Compound  Case  Theory  Remark  Lowest principal value of the elastic dipole (positive if it expands the crystal) (charge -1, Fermi level at the valence band top) [eV]  Middle principal value of the elastic dipole (positive if it expands the crystal) (charge -1, Fermi level at the valence band top) [eV]  Highest principal value of the elastic dipole (positive if it expands the crystal) (charge -1, Fermi level at the valence band top) [eV]
sapphire (Al2O3)  Zr–Ga defect pair (ZrAl–GaAl), in its lowest form at each charge  r2SCAN meta-GGA  not checked against measurements  22.7  41.9  41.9